First-principles data

Task: estimate the HSE06 result for MgBeMn<sub>2</sub>Al<sub>4</sub>Mo<sub>3</sub>O<sub>16</sub> (P3m1) (temperature: 300) (remark: without scattering by spins).
Answer: phonon thermal conductivity in the direction of highest conductivity at 300 K from HSE06 Boltzmann transport calculations 14.21 W/(m·K), Tr(κ<sub>L</sub>)/3 of the isotope-pure crystal at 300 K from the phonon Boltzmann equation with HSE06 12.57 W/(m·K), a-axis lattice thermal conductivity at 300 K (BTE, HSE06) 14.21 W/(m·K), lattice thermal conductivity along the b axis at 300 K from the Boltzmann transport equation with HSE06 14.21 W/(m·K) and κ<sub>L</sub> along c at 300 K (HSE06, phonon BTE) 8.76 W/(m·K)

Task: estimate the HSE06 result for alpha-CuMoO<sub>4</sub> (P-1) (temperature: 300) (remark: without scattering by spins).
Answer: phonon thermal conductivity in the direction of highest conductivity at 300 K from HSE06 Boltzmann transport calculations 1.92 W/(m·K), Tr(κ<sub>L</sub>)/3 of the isotope-pure crystal at 300 K from the phonon Boltzmann equation with HSE06 1.42 W/(m·K), a-axis lattice thermal conductivity at 300 K (BTE, HSE06) 1.90 W/(m·K), lattice thermal conductivity along the b axis at 300 K from the Boltzmann transport equation with HSE06 1.19 W/(m·K) and κ<sub>L</sub> along c at 300 K (HSE06, phonon BTE) 1.04 W/(m·K)

Q: What does HSE06 give for BaSr2Ge3O9 (P-1)?
A: The phonon thermal conductivity in the direction of highest conductivity at 300 K from HSE06 Boltzmann transport calculations is 1.60 W/(m·K).

Q: What does HSE06 give for BAs (P6<sub>3</sub>mc) (temperature: 300)?
A: The phonon thermal conductivity in the direction of highest conductivity at 300 K from HSE06 Boltzmann transport calculations is 1201.44 W/(m·K), the Tr(κ<sub>L</sub>)/3 of the isotope-pure crystal at 300 K from the phonon Boltzmann equation with HSE06 is 1205.23 W/(m·K), the HSE06-BTE ratio of four-phonon to total scattering for heat-conducting modes at T = 300 K is 22.7 %, the phonon MFP at 50% of cumulative κ<sub>L</sub> at 300 K from the HSE06 Boltzmann transport equation is 1083.8 nm, the a-axis lattice thermal conductivity at 300 K (BTE, HSE06) is 1201.44 W/(m·K) and the lattice thermal conductivity along the b axis at 300 K from the Boltzmann transport equation with HSE06 is 1201.44 W/(m·K).
Experiment gives BAs (zincblende, F-43m) a thermal conductivity of 1260 W/(m K) (single crystal, 298 K, isotopically pure 10B, highest of many spots, time-domain thermoreflectance).